- bare Mo(110) surface, inhibitor layer of diethyl sulfide (bound by Et2S → C2H5S* + C2H5*), 1.54 nm² cell: optB88-vdW//r2SCAN+rVV10 (remark: r2SCAN+rVV10 missed its lab check on layers' densities and losses) saturated surface coverage, with filling stopped when sites run out or the energy gain per further molecule is more than 2.1 eV below that of the first 2.6 molecules per nm²
- a-Si₃N₄ with 4.3 NH₂/nm² and 4.3 NH/nm², inhibitor layer of dichlorodimethylsilane (bound by SiMe2Cl2 + H* → SiC2H6Cl* + HCl), 1.16 nm² cell: optB88-vdW//r2SCAN+rVV10 (remark: r2SCAN+rVV10 missed its lab check on layers' densities and losses; one patch of a glass that a learned potential made; the slab has a lower form) saturated surface coverage, with filling stopped when sites run out or the energy gain per further molecule is more than 0.5 eV below that of the first 2.6 molecules per nm²
- clean TiN(100), inhibitor layer of trichloro(propyl)silane (bound by Si(nPr)Cl3 → SiC3H7Cl2* + Cl*), 1.78 nm² cell: optB88-vdW//r2SCAN+rVV10 (remark: r2SCAN+rVV10 missed its lab check on layers' densities and losses; its electronic state is in doubt) saturated surface coverage, with filling stopped when sites run out or the energy gain per further molecule is more than 0.6 eV below that of the first 1.7 molecules per nm²
- bare Cu(111) surface, inhibitor layer of hexanethiol (bound by HexSH → C6H13S* + ½ H2), 1.48 nm² cell: optB88-vdW//r2SCAN+rVV10 (remark: r2SCAN+rVV10 missed its lab check on layers' densities and losses) saturated surface coverage, with filling stopped when sites run out or the energy gain per further molecule is more than 1.3 eV below that of the first 6.1 molecules per nm²
- a-HfO₂ with an OH site density of 6.7 sites/nm², inhibitor layer of butylphosphonic acid (bound by BuPO3H2 + OH* → PC4H10O3* + H2O), 1.19 nm² cell: HSE06-D3(BJ)//r2SCAN+rVV10 (remark: r2SCAN+rVV10 missed its lab check on layers' densities and losses; one patch of a glass that a learned potential made; sensitive to the site; some protons have moved) saturated surface coverage, with filling stopped when sites run out or the energy gain per further molecule is more than 1.2 eV below that of the first 4.2 molecules per nm²
- bare W(110) surface, inhibitor layer of CF3COOH (bound by CF3COOH → C2OF3* + O* + ½ H2), 1.48 nm² cell: optB88-vdW//r2SCAN+rVV10 (remark: r2SCAN+rVV10 missed its lab check on layers' densities and losses; the first product reacted further) saturated surface coverage, with filling stopped when sites run out or the energy gain per further molecule is more than 2.0 eV below that of the first 3.4 molecules per nm²
- bare Ru(0001) surface, inhibitor layer of methoxytrimethylsilane (bound by SiMe3(OMe) → SiC4H11O* + ½ H2), 1.57 nm² cell: RPBE//r2SCAN+rVV10 (remark: r2SCAN+rVV10 missed its lab check on layers' densities and losses; a molecule has in effect broken) saturated surface coverage, with filling stopped when sites run out or the energy gain per further molecule is more than 0.9 eV below that of the first 1.9 molecules per nm²
- model ruthenium native oxide, disordered RuO₂ on Ru(0001), OH density 3.8 per nm², inhibitor layer of acetylacetone (enol) (bound by Hacac + OH* → C5H7O2* + H2O), 1.57 nm² cell: r2SCAN+rVV10 (remark: this method missed its lab check on layers' densities and losses; one patch of a glass that a learned potential made; sensitive to the site) saturated surface coverage, with filling stopped when sites run out or the energy gain per further molecule is more than 1.2 eV below that of the first 2.5 molecules per nm²